With transition-state theory on optB88-vdW//r2SCAN+rVV10, we obtain for the reaction [C4H10O3P]H* + Hf(NEtMe)4 → [C4H10O3P]Hf(NEtMe)3* + HNEtMe (Hf(NEtMe)4 = tetrakis(ethylmethylamido)hafnium) at a full inhibitor layer of butylphosphonic acid (bound by BuPO3H2 → PC4H10O3* + ½ H2; 5.4 per nm²) on clean W(110) surface (surface cell area 1.48 nm², p = 10 Pa) (remark: not checked against measurements; from a constrained structure, not a true saddle; the final products' energy is unknown; with estimated vibrations) a log10 of the net rate per site in s⁻¹, ignoring competing reactions (150 °C) of -66.7, a log10 of the net rate per site in s⁻¹, ignoring competing reactions (250 °C) of -55.3 and a log10 of the net rate per site in s⁻¹, ignoring competing reactions (350 °C) of -47.6.
Calculations on the reaction O-H* + Hf(OiPr)4 → O-Hf(OiPr)3* + iPrOH (Hf(OiPr)4 = tetraisopropoxohafnium) on methylated a-SiO₂ slab modeling SiOCH, bearing 2.8 Si-CH₃ groups and 1.4 OH groups per nm² (surface cell area 1.45 nm², p = 10 Pa) with transition-state theory on optB88-vdW//r2SCAN+rVV10 (remark: r2SCAN+rVV10 missed its lab check on sticking probabilities; one patch of a glass that a learned potential made; the slab may have a lower form) yield a log10 of the net rate per site in s⁻¹, ignoring competing reactions (150 °C) of 4.1, a log10 of the net rate per site in s⁻¹, ignoring competing reactions (250 °C) of 4.1, a log10 of the net rate per site in s⁻¹, ignoring competing reactions (350 °C) of 4.0 and a log10 of the net rate per site in s⁻¹, ignoring competing reactions (450 °C) of 4.0.
With transition-state theory on r2SCAN+rVV10, we obtain for the reaction [C6H5S]* + Mo(CO)6 → [C6H5S]Mo(CO)5* + CO at a full inhibitor layer of benzenethiol (bound by PhSH + OH* → C6H5S* + H2O; 2.7 per nm²), less one molecule per cell, on OH-terminated amorphous Al₂O₃ (7.2 OH nm⁻²) (surface cell area 1.11 nm², p = 10 Pa) (remark: not checked against measurements; one patch of a glass that a learned potential made; the slab has a lower form; with estimated vibrations) a log10 of the net rate per site in s⁻¹, ignoring competing reactions (150 °C) of -5.0, a log10 of the net rate per site in s⁻¹, ignoring competing reactions (250 °C) of -4.1 and a log10 of the net rate per site in s⁻¹, ignoring competing reactions (350 °C) of -3.6.
With transition-state theory on optB88-vdW//r2SCAN+rVV10, we obtain for the reaction Ru(EtCp)2 → C14H17Ru* + H* (by C-H scission; Ru(EtCp)2 = bis(ethylcyclopentadienyl)ruthenium) at a full inhibitor layer of bis(dimethylamino)dimethylsilane (bound by SiMe2(NMe2)2 → SiC6H17N2* + ½ H2; 1.9 per nm²), less one molecule per cell, on bare Ru(0001) (1.57 nm² cell, gas at 10 Pa) (remark: not checked against measurements; an unconfirmed saddle; assumes that the H is carried off; with estimated vibrations) a log10 of the net rate per site in s⁻¹, ignoring competing reactions (150 °C) of 4.2, a log10 of the net rate per site in s⁻¹, ignoring competing reactions (250 °C) of 4.1 and a log10 of the net rate per site in s⁻¹, ignoring competing reactions (350 °C) of 4.1.
With transition-state theory on r2SCAN+rVV10, we obtain for the reaction [C6H5S]* + HfCp(NMe2)3 → NMe2* + [C6H5S]Hf(C5H5)(NMe2)2 (HfCp(NMe2)3 = (cyclopentadienyl)tris(dimethylamido)hafnium) at a full inhibitor layer of benzenethiol (bound by PhSH + OH* → C6H5S* + H2O; 4.2 per nm²), less one molecule per cell, on OH-terminated amorphous HfO₂ (6.7 OH nm⁻²) (surface cell area 1.19 nm², p = 10 Pa) (remark: not checked against measurements; from a constrained structure, not a true saddle; one patch of a glass that a learned potential made; with estimated vibrations) a log10 of the net rate per site in s⁻¹, ignoring competing reactions (150 °C) of -16.7, a log10 of the net rate per site in s⁻¹, ignoring competing reactions (250 °C) of -14.9 and a log10 of the net rate per site in s⁻¹, ignoring competing reactions (350 °C) of -13.7.
Calculations on the reaction [C2H2N3]* + Mo(CO)6 → [C2H2N3]Mo(CO)5* + CO at a full inhibitor layer of 1,2,4-triazole (bound by triazole + NH2* → C2H2N3* + NH3; 3.4 per nm²) on non-crystalline Si₃N₄ with 4.3 surface NH₂ and 4.3 surface NH per square nanometer (surface cell area 1.16 nm², p = 10 Pa) with transition-state theory on HSE06-D3(BJ)//r2SCAN+rVV10 (remark: not checked against measurements; its edge-sharing tetrahedra may be unusually reactive; one patch of a glass that a learned potential made; the slab has a lower form; with estimated vibrations) yield a log10 of the net rate per site in s⁻¹, ignoring competing reactions (150 °C) of -7.8, a log10 of the net rate per site in s⁻¹, ignoring competing reactions (250 °C) of -6.2 and a log10 of the net rate per site in s⁻¹, ignoring competing reactions (350 °C) of -5.1.
With transition-state theory on rev-vdW-DF2//r2SCAN+rVV10, we obtain for the reaction MoCl5 → MoCl4* + Cl* at a full inhibitor layer of benzotriazole (bound by benzotriazole → C6H4N3* + ½ H2; 5.0 per nm²), less one molecule per cell, on bare TiN(100) (1.78 nm² cell, gas at 10 Pa) (remark: not checked against measurements; from a constrained structure, not a true saddle; its electronic state is in doubt; the adsorbed precursor is ionized, so this holds only at about one per cell; the product can fall back, so it assumes a further step that takes 1 s; the rate leaves out the wait in a deeper state, so may be far too fast; the top may be a constrained point on the way into the layer; with estimated vibrations) a log10 of the net rate per site in s⁻¹, ignoring competing reactions (250 °C) of -9.7, a log10 of the net rate per site in s⁻¹, ignoring competing reactions (400 °C) of -10.2 and a log10 of the net rate per site in s⁻¹, ignoring competing reactions (550 °C) of -11.1.
With transition-state theory on r2SCAN+rVV10, we obtain for the reaction Si-H* + Si3H8 → Si-SiH(SiH3)2* + H2 on Si(100)-(2×1):H with one H per dimer atom (surface cell area 1.18 nm², p = 10 Pa) (remark: this method missed its lab check on sticking probabilities; with estimated vibrations) a log10 of the net rate per site in s⁻¹, ignoring competing reactions (150 °C) of -23.6, a log10 of the net rate per site in s⁻¹, ignoring competing reactions (250 °C) of -19.0, a log10 of the net rate per site in s⁻¹, ignoring competing reactions (350 °C) of -15.9 and a log10 of the net rate per site in s⁻¹, ignoring competing reactions (450 °C) of -13.6.